formula & symmetry & system & method & d(H–Si) at the defect (64-atom host supercell, 1 k-point) [angstrom] \\
\hline
CuAu-I ordered In$_{0.5}$Ga$_{0.5}$As & No. 115 & Si incorporated on the In sublattice adjacent to H in an interstitial position, In/Ga ordered on alternating (001) planes (real alloy mostly random), charge state 0, Cs symmetry & HSE06 at r2SCAN's lattice & 1.522 \\